Simulation summary

H2O adsorbed on bare RuO2(110), coverage 0.85 per nm², intact
functional: r²SCAN+rVV10
remark: the slab's magnetism is unchecked; the slab's magnetism is probably much exaggerated
surface distortion energy: 0.09 eV
distortion energy of the adsorbate, E_dist,ads: 0.04 eV
interaction energy (E_int) of the distorted fragments, adsorbate and surface: -1.55 eV
nonlocal correlation contribution to the adsorption energy (dispersion): -0.16 eV
ΔE_ZPE on adsorption: 0.12 eV
highest harmonic wavenumber of the adsorbate: 3794 cm⁻¹

reaction of adsorbed cyclo[CH₂CHCHCH₂CHCHCHCH] with adsorbed O to adsorbed cyclo[CH₂CHCHCHCHCHCHCH] and OH on Cu(111)
functional: harmonic transition-state theory on r²SCAN+rVV10//rev-vdW-DF2
remark: the same calculation in rev-vdW-DF2 missed its lab check on barriers
log10 of the forward rate constant in s⁻¹ at 200 °C, per site at unit coverages: 9.4
log10 of the forward rate constant in s⁻¹ at 300 °C, per site at unit coverages: 10.0
log10 of the forward rate constant in s⁻¹ at 400 °C, per site at unit coverages: 10.5
log10 of the backward rate constant in site⁻¹ s⁻¹ at 300 °C and unit coverages: 2.2

OH-terminated a-SiO₂, 4.1 OH/nm², etch step (*O)3Si(OH) + HF(g) → (*O)3SiF + H2O(g) (HF replacing OH, with a neighbouring group of the surface as the proton's relay), at a site where one Si atom starts bonded to O at 1.59, O at 1.61, O at 1.64, O at 1.65 Å, 1.45 nm² cell
functional: transition-state theory on r²SCAN+rVV10
remark: this method missed its lab check on barriers; one patch of a glass that a learned potential made; one site of one small amorphous model; the surface is metastable, as it has a lower form
log10 of the rate in s⁻¹ at which a free site reacts over the barrier with the gas at 1 Torr, 250 °C: 2.7
log10 of the rate in s⁻¹ at which a free site reacts over the barrier with the gas at 1 Torr, 600 °C: 2.4
log10 of the surface reaction rate constant in s⁻¹ at 25 °C, from the adsorbed state: 0.7
log10 of the surface reaction rate constant in s⁻¹ at 250 °C, from the adsorbed state: 5.3
log10 of the surface reaction rate constant in s⁻¹ at 600 °C, from the adsorbed state: 7.7

zinc-blende GeSi (F-43m), Fe on Ge's site
functional: DD-RSH-CAM
d_min(Fe–Si), q = 0: 2.42 angstrom
magnitude of the Fe displacement from its lattice site for defect charge 0: 0.07 angstrom
d_min(Fe–Si), q = -1: 2.40 angstrom
magnitude of the Fe displacement from its lattice site for defect charge -1: 0.04 angstrom
d_min(Fe–Si), q = -2: 2.38 angstrom
magnitude of the Fe displacement from its lattice site for defect charge -2: 0.06 angstrom

self-diffusion along a symmetrical (101̄2)[12̄10] tilt grain boundary in hexagonal close-packed ruthenium
functional: RPBE
remark: the same calculation in r2SCAN missed its lab check
ruthenium vacancy formation energy: 1.53 eV
self-interstitial formation energy in Ru: 3.72 eV

the aqueous cleavage of the Si-N bond of SiF3-NHSiH3 (a cluster model of silicon nitride) by water (helped by F⁻), 3 further explicit waters, etchant at 1 mol/L, associative path
functional: r²SCAN-D4/SMD//B3LYP-D4
remark: this method missed its lab check; another path, with a much lower barrier, may be taken instead; ωB97M-V's Si-N barriers are far below those from measured etch rates
ΔG‡ at 25 °C (maximum rise in G from the reactants or any prior minimum): 65.9 kJ/mol
log10 of the per-bond transition state theory rate in s⁻¹ at 25 °C in 1 M etchant: 1.3

amorphous gallium zinc oxide with an atomic Ga:Zn ratio of 5:1, O atom (bonded to 3 Ga; to 4 Ga without the defect; 2.27 Å from the defect) at an O vacancy holding one H (charge +1; as H on metal; the missing O was bonded to 3 Ga; nearest metals Ga at 2.0 Å, Ga at 2.4 Å, Ga at 2.5 Å, Ga at 3.1 Å and Zn at 3.5 Å)
functional: DFT-r2SCAN
remark: not checked against measurements; a learned potential made the glass; without the cell's charged background, about 0.2 eV higher per unit of positive charge; with the core hole its sign may differ
initial-state O 1s core-level shift (CLS) from the mean O binding energy in the defect-free film: 0.18 eV
initial-state ΔBE(O 1s) vs. the same atom without the defect: -0.09 eV

surface decomposition of SiH₃Br* to SiH₂Br* + H* on the Si termination of TiSi₂(111) in the C54 phase
functional: rev-vdW-DF2
remark: not checked against measurements; a pose with a barely broken bond is lower
reaction energy for separately adsorbed reactants and products: -0.64 eV

CNH₂* on the N-terminated ε-TaN(101̄1) surface
functional: optB88-vdW//rev-vdW-DF2
remark: the same calculation in rev-vdW-DF2 missed its lab check
formation energy relative to CH₄(g), NH₃(g) and H₂(g): 0.39 eV

am-InGaZnO₄ with a surface OH concentration of 6.9 per nm², surface O atom (bonded to H and Ga, and to Sn of the adsorbate; 1.1 Å below the adsorbate-free surface's top heavy atom) beside intact adsorbed Sn(NMe2)4, coverage 0.86 per nm²
functional: r²SCAN+rVV10
remark: one small patch, and a learned potential made the glass; the surface is metastable, as it has a lower form; at best metastable, as a reacted form is lower
internuclear distance of the oxygen-hydrogen bond: 0.97 angstrom
internuclear distance of the oxygen-gallium bond: 1.98 angstrom
bond length between surface O and adsorbate Sn: 2.16 angstrom

m-HfO₂, Rh in an interstitial position, net spin 1 μB at charge +4 and 0 μB at charge +3
functional: DD-r²SCAN
remark: an unsure charge correction; the host itself traps this carrier about as well
(3+/4+) transition level above the valence band: 0.58 eV
(3+/4+) transition level below the conduction band: 6.00 eV

the gas-phase reaction MnCp(CO)2(NMe3) → MnCp(CO)(NMe3) + CO
functional: ωB97M(2)//PBE0-D3(BJ)
remark: this method missed its lab check; far from the other functionals; a ground state's spin is unsure
bond dissociation enthalpy, ΔH_298: 262.8 kJ/mol

MoF₆ on TiN(111) with the next N layer replaced by a full layer of O, coverage 1.08 per nm², intact
functional: vdW-DF2
remark: an idealized termination; a bond of the surface opens
shortest bond from adsorbate Mo to surface Ti: 2.59 angstrom

alpha-Al₂O₃ (R3̄c), B dopant on an Al site
functional: G0W0 from r²SCAN + r²SCAN relaxation energies
remark: a charge may not be stable; the host's gap may be too narrow; not converged with the cell's size; not checked against measurements
(-/0) acceptor level above the valence band: 7.99 eV
(2-/-) double acceptor level above the valence band: 7.82 eV

Re (P63/mmc), I1 stacking fault on (0001), under 3% compressive strain along the plane's normal, counting the work against that constant stress
functional: DFT-r2SCAN
remark: rough
expansion normal to the fault plane: 0.00 angstrom

NH₂/NH-terminated amorphous Si₃N₄ (4.3 NH₂/nm², 4.3 NH/nm²), trimethoxy(phenyl)silane adsorbed, 1.16 nm² cell
functional: transition-state theory on ωB97M-V//r²SCAN+rVV10
remark: not checked against measurements; one patch of a glass that a learned potential made; the reference surface relaxed to a lower form; the slab has a lower form
activation energy of non-dissociative desorption at 250 °C (Arrhenius): 0.98 eV
log10(k_des/s⁻¹) for molecular desorption at 150 °C: 6.8
log10(k_des/s⁻¹) for molecular desorption at 250 °C: 9.1
log10(k_des/s⁻¹) for molecular desorption at 350 °C: 10.6
log10(k_des/s⁻¹) for molecular desorption at 450 °C: 11.6

Ti(OiPr)4 adsorbed on bare Ge(100), with buckled dimers (p(2×2)), coverage 0.39 per nm², intact
functional: rev-vdW-DF2//r²SCAN+rVV10
remark: the same calculation in r2SCAN+rVV10 missed its lab check
adsorption energy, defined as E(adsorbate/surface) − E(surface) − E(free adsorbate): -1.50 eV

the CsCl-type RuAl(110) / about 10 Å of melt-quenched TaN / CsCl-type RuAl(110) junction, the lowest in energy of 3 small samples, listed from the bottom up, close-packed rows parallel
functional: DFT-r2SCAN
remark: a learned potential made the glass
net charge per unit area of the bottom RuAl from Bader analysis: -3.4 e/nm²
σ_Bader(TaN): 5.6 e/nm²
Bader net charge per unit area, upper RuAl: -2.2 e/nm²

O4 Sr2 Zr1 (P4₂/ncm)
functional: HSE06 on r²SCAN+rVV10 geometries
calculated band gap: 5.0 eV

gaseous TaMeCl4, name: tetrachloro(methyl)tantalum
functional: r²SCAN-D4//ωB97X-D3(BJ)
remark: not checked against measurements
first vertical ionization energy: 10.37 eV
adiabatic ionization energy: 8.87 eV
EA (vertical): 1.73 eV
adiabatic electron affinity: 1.99 eV
anion vertical electron detachment energy (VEDE): 2.24 eV

gaseous GaMe2(O2CH), name: (formato)dimethylgallium
functional: ωB97X-D3(BJ)
r(Ga-C) (center to ligand): 1.952 angstrom
r(Ga-O) (center to ligand): 2.055 angstrom
angle between two Ga–C bonds: 134 deg
∠C–Ga–O: 109 deg
angle between two Ga–O bonds: 64 deg

rock-salt MgO supercell with 1 of its 16 Mg atoms replaced by Ca, stress-free, space group Im-3m
functional: r²SCAN+rVV10
remark: not checked against measurements
fractional contribution of oxygen to the valence band edge: 0.98
O contribution to the conduction band minimum: 0.48
Mg contribution to the conduction band minimum: 0.47
Ca contribution to the conduction band minimum: 0.05

amorphous In-Zn oxide (In:Zn = 5:1), In atom (bonded to 6 O; 2.57 Å from the defect) at an O vacancy holding two H (charge +2; as one H on metal and a hydroxyl; the missing O was bonded to 3 In; nearest metals In at 2.1 Å, In at 2.1 Å, In at 2.3 Å, In at 3.4 Å and In at 3.6 Å)
functional: HSE06 on r²SCAN geometries
remark: such values missed their lab check, which had only other elements; a learned potential made the glass; includes a lasting rearrangement of the glass; the sign means little, as η is near 1
C_Q (e²qQ/h) of ¹¹⁵In: 177 MHz

Cl on O's site in amorphous Ga-Zn oxide (Ga:Zn = 1:2), at an O site originally bonded to Ga at 1.89 Å, Zn at 1.96 Å, Zn at 2.01 Å, Zn at 2.02 Å, Fermi level at the conduction band minimum, against ½Cl2 and ½O2
functional: DFT-HSE06
remark: a learned potential made the glass; not checked against measurements; one site in one model; the ion has left its site, so it's more like an interstitial near a neutral vacancy; includes a lasting rearrangement of the glass
defect formation energy, q = -1: 2.59 eV

Mo impurity at the Σ7 (321)[1̄11] symmetric tilt grain boundary of face-centered cubic Rh, one solute atom per 0.81 nm²
functional: DFT-r2SCAN
remark: not checked against measurements; the host has moments that may be an artifact
FS segregation energy with the solute in its most stable site on either fracture surface, substitutional site in bulk Rh as zero (negative = bound): -0.25 eV

a-In–Ga–Zn–O with cation ratio In:Ga:Zn = 5:1:6, O atom (bonded to 4 In at 2.12 to 2.21 Å), defect-free, quenched sample 2
functional: LAK on r²SCAN geometries
remark: such values missed their lab check; a learned potential made the glass
¹⁷O quadrupole coupling constant (C_Q): 1.63 MHz

gaseous Ge(OEt)⁻, triplet, anion of: ethoxogermanium
functional: PBE0-D3(BJ)//ωB97X-D3(BJ)
remark: the singlet is spin-contaminated, so the true gap is probably about twice this
singlet–triplet electronic energy gap (ES − ET): 0.21 eV

Al in place of one Ti atom 4.2 Å below the Al-terminated γ-TiAl(110) surface, indices of the four-atom cell
functional: rev-vdW-DF2
Al z-coordinate relative to the top atoms of the clean slab (positive towards vacuum): -4.15 angstrom
Al off-centering distance: 0.01 angstrom
nearest-neighbor Al–Ti distance: 2.71 angstrom
Al–Al separation to the closest aluminum atom: 2.85 angstrom
Bader net atomic charge Q(Al): -0.28 e
maximum host-atom displacement: 0.10 angstrom

the reaction CHCCCH2CHC* → CCHCH2CC* + CH* on Ir(111)
functional: RPBE//rev-vdW-DF2
forward barrier Ea,fwd, referenced to the adsorbed reactant: 1.26 eV

a-In–Ga–Zn–O with cation ratio In:Ga:Zn = 1:1:4, O atom (neighbours Zn at 1.87 Å (which has 4 O), Zn at 2.07 Å (4 O), In at 2.10 Å (5 O), Zn at 2.44 Å (5 O); 3.99 Å from the defect) at an O vacancy (charge 0; the missing O was bonded to 1 Ga and 2 Zn; nearest metals Ga at 1.5 Å, Zn at 1.7 Å, Zn at 1.7 Å, Zn at 3.4 Å and Zn at 3.4 Å), 1 eV broadening, energy scale calibrated to ZnO's measured peak
functional: r²SCAN with a full core hole
remark: such values missed their lab check; a learned potential made the glass
O K-edge absorption threshold (taken at a cross-section of 0.25 Mb): 531.25 eV
absorption-weighted mean photon energy ⟨E⟩ at the O K edge from 528 to 548 eV: 538.21 eV
position of the 1st of 3 absorption peaks at the O K edge: 533.0 eV
photon energy of O K-edge absorption peak 2 of 3: 536.4 eV
energy of the 3rd of 3 absorption maxima at the oxygen K edge: 539.3 eV

ordered In₀.₁₂₅Al₀.₈₇₅N (Cm), Mo dopant on an In site, an ordered alloy
functional: r²SCAN with HSE06 band edges
remark: less sure for a partly filled d or f shell; an unsure finite-size correction; the host's gap may be too narrow
(2+/3+) triple donor level above the valence band: 1.24 eV
(2+/3+) triple donor level below the conduction band: 3.29 eV

Al3 Zr1 (Pm3̄m)
functional: PBEsol + defect scattering theory
remark: not checked against measurements
ρ0 per at.% excess Al (dilute limit, Zr vacancies): 13.2 μΩ cm